Calculated properties

- Ba2Ag5AsSe5S (space group Cm): PBEsol ΔHf -0.63 eV/atom
- ordered Hf0.25Ti0.75C (space group Cmmm): LAK V/N 11.0 Å3/atom